Calculated properties

The neutral V(W) defect (next to 2 S and 4 Se) in TaW₃SSe₇ (space group Cm) (supercell of 24 atoms) was studied in rVV10 (remark: doubtful: the average over energy may be far from the value at the Fermi level itself, and can even change the other way), where its D(E) averaged from about 0.4 eV below to about 0.4 eV above EF equals 0.482 states/eV per atom.

The (110) surface of Ca4ZnAl (space group P4/mmm) (10.4 Å film) was studied in r2SCAN meta-GGA (remark: doubtful), where its D(E) averaged from about 0.2 eV below to about 0.2 eV above EF equals 0.750 states/eV per atom.

A (100) surface slab of CaZn₂GaAl (~10 Å thick ({100} of the parent tetragonal lattice), outermost Al replaced by Cd) was studied in HSEsol, where its calculated E_gap equals 0.0 eV.

Within r2SCAN meta-GGA, the Pb(In) defect (site 4 of 5) in In₅AlAs₃Sb₃ (space group Pm) (1 out of 10) (remark: doubtful) is found to have a substitution energy of 1.1 eV.

Sn₃Ge₂Si₇ (space group Pm) was studied in HSE06 hybrid DFT, where its calculated widest band gap in the vicinity of the Fermi level equals 0.748 eV and its calculated HOMO-LUMO gap equals 0.748 eV.

A (001) film of Au2Ag3Zn6 (about 10 Å thick (on the ordered crystal's own axes), with Pt for the outermost Au) was studied in HISS, where its D(E) averaged from about 0.2 eV below to about 0.2 eV above EF equals 0.266 states/eV per atom.

The Li(Zn) defect in Sc₂Rh₄ZnSn (space group R3̄m) (1 out of 4) was studied in PBEsol+DMFT, where its largest persistent d-electron local moment in the paramagnet equals 0.000 μB and its maximum equal-time d-shell moment equals 1.147 μB.

Within PET-MAD-S 1.6 (machine-learned potential), the neutral V(Zr) defect (site 1 of 2) in Zr₂Ta₂WC₅ (space group Cm) (30-atom supercell, elemental reference states) is found to have a formation enthalpy of 5.5 eV.